First-principles data

An O atom (bonded to 2 Si of the surface) of adsorbed atomic O on (111)-oriented CoSi2 with a bare surface ending in the atomic planes Si, Co, Si (adsorption density 0.91 nm⁻²) was studied in r2SCAN+rVV10 (remark: a bond of the surface opens), where its shortest O(adsorbate)–Si(surface) bond length equals 1.71 Å, its maximum O–Si bond distance to the substrate equals 1.75 Å and its z − z(top heavy atom of the adsorbate-free surface) equals -0.4 Å.
Within r2SCAN+rVV10, an O atom (bonded to 2 Si of the surface) of reacted O3 (split into O (on Si) and 2 × O (on Ni and Si)) on bare Pnma-NiSi(010) (shortest cell edge along b) (adsorption density 0.89 nm⁻²) (remark: the thin slab distorts; the surface is metastable, as it has a lower form; other products may be lower) is found to have a shortest O(adsorbate)–Si(surface) bond length of 1.69 Å, a maximum O–Si bond distance to the substrate of 1.70 Å and a z − z(top heavy atom of the adsorbate-free surface) of 1.2 Å.
A surface O atom (bonded to 2 Si; 2.3 Å below the surface's top heavy atom; one of 4 alike) of α-cristobalite SiO2(101) with 4.9 OCH3 per nm² was studied in r2SCAN+rVV10, where its shortest O–Si bond equals 1.61 Å and its O-Si bond length (max) equals 1.62 Å.
An O atom (bonded to 2 Si of the surface) of reacted MoO2Cl2 (split into Cl2MoO (on N) and O (on Si)) on Si(100)-(2×1), with one NH2 and one H on each dimer, and every NH2 on the same side of the row (coverage 0.85 per nm²) was studied in r2SCAN+rVV10 (remark: other products may be lower), where its shortest O(adsorbate)–Si(surface) bond length equals 1.66 Å, its maximum O–Si bond distance to the substrate equals 1.67 Å and its z − z(top heavy atom of the adsorbate-free surface) equals -1.1 Å.